{"formula": "single Mo atom on freestanding 1T-TiS2 monolayer with two S vacancies at nearest sites on opposite faces", "xc": "HSE06+rVV10 on r2SCAN+rVV10 geometries", "remark": "not checked against measurements; the empty opening is metastable; assumes that the spin changes freely; a lower state that displaces an atom of the sheet isn't counted", "barrier to pass through the sheet from its deepest site [eV]": 1.07}
{"formula": "one Mn atom on a free-standing pristine MoTe2 monolayer with the trigonal prismatic 1H structure", "xc": "RPBE on r2SCAN+rVV10 geometries", "remark": "not checked against measurements", "barrier to pass through the sheet from its deepest site [eV]": 2.70}
{"formula": "individual Ti atom on a free-standing 1H-MoSe2 monolayer in which O occupies one Se site of the upper Se plane", "xc": "RPBE on r2SCAN+rVV10 geometries", "remark": "not checked against measurements; assumes that the spin changes freely", "barrier to pass through the sheet from its deepest site [eV]": 1.61}
{"formula": "lone Hf atom on a substrate-free pristine GaSe single layer", "xc": "r2SCAN+rVV10", "remark": "not checked against measurements; the highest hop lies on one face, not in the crossing; assumes that the spin changes freely; a lower state that displaces an atom of the sheet isn't counted", "barrier to pass through the sheet from its deepest site [eV]": 2.68}
{"formula": "individual Mo atom on a free-standing 1H-MoS2 monolayer in which O occupies one S site of the upper S plane", "xc": "r2SCAN+rVV10", "remark": "not checked against measurements; assumes that the spin changes freely", "barrier to pass through the sheet from its deepest site [eV]": 3.42}
{"formula": "one Hf atom on free-standing monolayer 1T-PtS2 with one S vacancy in the upper face", "xc": "rev-vdW-DF2 on r2SCAN+rVV10 geometries", "remark": "not checked against measurements; assumes that the spin changes freely; a lower state that displaces an atom of the sheet isn't counted; a site away from the opening is lower", "barrier to pass through the sheet from its deepest site [eV]": 3.43}
{"formula": "one Nb atom on free-standing monolayer graphene with a pore from four removed atoms (one C and its three nearest neighbours) edged by 6 atoms each bearing one H", "xc": "RPBE on r2SCAN+rVV10 geometries", "remark": "not checked against measurements; leaving the opening costs more; a lower state that displaces an atom of the sheet isn't counted", "barrier to pass through the sheet from its deepest site [eV]": 0.31}
{"formula": "one hafnium atom on an unsupported hexagonal BN monolayer with a 21.8° tilt boundary of five- and seven-membered rings, with B-B bonds", "xc": "rev-vdW-DF2 on r2SCAN+rVV10 geometries", "remark": "not checked against measurements; an electronic state is unsure", "barrier to pass through the sheet from its deepest site [eV]": 2.81}
{"formula": "individual Mo atom on a free-standing 1H-TaS2 monolayer in which O occupies one S site of the upper S plane", "xc": "RPBE on rev-vdW-DF2 geometries", "remark": "not checked against measurements", "barrier to pass through the sheet from its deepest site [eV]": 2.79}
{"formula": "one Ti atom on a free-standing GaSe monolayer missing one Se atom from its upper face", "xc": "HSE06+rVV10 on r2SCAN+rVV10 geometries", "remark": "not checked against measurements; may not be converged; leaving the opening costs more; a lower state that displaces an atom of the sheet isn't counted", "barrier to pass through the sheet from its deepest site [eV]": 1.99}
{"formula": "one Ti atom on free-standing monolayer 1T-TiS2 with two S vacancies, one in each face and as close as they can be", "xc": "RPBE on r2SCAN+rVV10 geometries", "remark": "not checked against measurements; the empty opening is metastable", "barrier to pass through the sheet from its deepest site [eV]": 0.91}
{"formula": "one Ir atom on free-standing pristine monolayer GaS", "xc": "r2SCAN+rVV10", "remark": "not checked against measurements", "barrier to pass through the sheet from its deepest site [eV]": 2.73}
{"formula": "Li adatom on free-standing 1H-WS2 monolayer with a W monovacancy", "xc": "r2SCAN+rVV10", "remark": "not checked against measurements; leaving the opening costs more", "barrier to pass through the sheet from its deepest site [eV]": 0.75}
{"formula": "one V atom on a free-standing pristine WSe2 monolayer with the trigonal prismatic 1H structure", "xc": "RPBE on r2SCAN+rVV10 geometries", "remark": "not checked against measurements; the top is a crossing of two electronic states; assumes that the spin changes freely; a lower state that displaces an atom of the sheet isn't counted", "barrier to pass through the sheet from its deepest site [eV]": 1.11}
{"formula": "one Ir atom on a free-standing 1H-MoS2 monolayer with an S tetravacancy, two adjacent sites vacant in both the top and bottom faces", "xc": "rev-vdW-DF2 on r2SCAN+rVV10 geometries", "remark": "not checked against measurements; assumes that the spin changes freely; leaving the opening costs more", "barrier to pass through the sheet from its deepest site [eV]": 0.70}
{"formula": "one W atom on free-standing graphene with a single C vacancy whose 3 rim atoms are replaced by N", "xc": "HSE06+rVV10 on r2SCAN+rVV10 geometries", "remark": "not checked against measurements; leaving the opening costs more; a lower state that displaces an atom of the sheet isn't counted", "barrier to pass through the sheet from its deepest site [eV]": 3.15}